Calculated properties

crystal & space group & case & method & remark & result \\
\hline
Al(CH3)2Cl* dissociation to Al(CH3)Cl* and CH3* on the Al-terminated Al3Ta(110) surface at a precoverage of 17.9 Ta nm⁻² & - & supercell area of 1.4 nm² & rev-vdW-DF2 & this method missed its lab check on clean surfaces' barriers; a bond is so stretched that an adsorbate may be little more than its pieces; an adsorbed state may be short-lived; it may split as it lands; no saddle, as the path falls straight to the products; further bonds break past the saddle & energy of the proposed path's top above the adsorbed reactant 0.02 eV \\
hexagonal La2O3 & P-3m1 & Al on La's site next to N on O's site, in its lowest form at each charge & DFT-HSE06 & an unsure charge correction; not checked against measurements & relaxation volume (charge +4, Fermi level at the valence band top) 10.9 Å³; relaxation volume (charge +4, Fermi level at the conduction band bottom) 14.2 Å³ \\
pre-reaction complex of the gas-phase protolysis Ti(CH3O)3I + CH3OH → Ti(CH3O)4 + HI & - & multiplicity: singlet & ωB97M-V//ωB97X-D3(BJ) & not checked against measurements & enthalpy at 298 K relative to the separated reactants -48.0 kJ/mol \\
MgO & - & sodium–boron complex (Na(Mg)–B(Mg)), charge +1, spin 1/2, about C1 symmetry, nucleus: Mg with 6 O at 2.02 to 2.15 Å, 2.02 Å from the atom with the most spin & DFT-HSE06 & - & net spin on the atom (in its Voronoi cell) -0.005 electrons; net s spin on the atom (in its PAW sphere) -0.002 electrons; net p spin on the atom (in its PAW sphere) -0.001 electrons \\
clean m-WO3(001) & - & etch step CH3Cl(g) → CH3 (on 1 O) + Cl (on 1 W) (CH3Cl breaking its C-Cl bond), 1.08 nm² supercell & r2SCAN+rVV10 & - & Bader charge of the reacting O atom at the transition state -0.86 e \\
4H-SiC & - & vacancy–phosphorus complex (Va(Si)–P(Si)), 4H polytype, charge -3, Cs symmetry, local vibrational mode: the 3rd highest of 3 found about its light atoms, mostly of atoms other than the defect's P, in a phonon gap & PBEsol at r2SCAN's lattice & its lab check passed, but had no case like this; the defect has a further local mode, which wasn't calculated & harmonic wavenumber 686 cm-1 \\
Si(111)-2×2 with adatoms plus rest atoms, clean & - & reacted AlMe3 (split into C2H6Al (on Si) and CH3 (on Si)), θ = 0.65 nm⁻² & r2SCAN on r2SCAN+rVV10 geometries & the real surface's full reconstruction is left out; other products may be lower & shift of the vacuum level by the adsorbate (relative to the adsorbate-free surface) -0.03 eV \\
alpha-quartz GeO2 & P3121 & silicon–fluorine complex (Si(Ge)–F(O)), charge 0, spin 1/2, about C1 symmetry, nucleus: Si with 1 F at 1.60 Å and 3 O at 1.60 to 1.62 Å, part of the defect, 3.58 Å from the atom with the most spin & PBEsol on HSE06 geometries & this charge is never the stable one & net spin on the atom (in its Voronoi cell) 0.002 electrons \\